With r2SCAN meta-GGA, we obtain for a regular C-C bond with added H near the interface of SiO2 on the polar faces of 4H-SiC (model 4) (1.1 Å into the 4H-SiC from interface 1, the Si face, (0001), of 4H-SiC against SiO2) (remark: one site in one model; shallow levels aren't counted; the passivant doesn't stay bonded at the defect; the defect moves or rebonds away from this site) a stable charge state in the p-type limit (E_F at the top of the 4H-SiC valence band) of 1 e and a stable charge q for a Fermi energy at the 4H-SiC conduction-band edge of -1 e.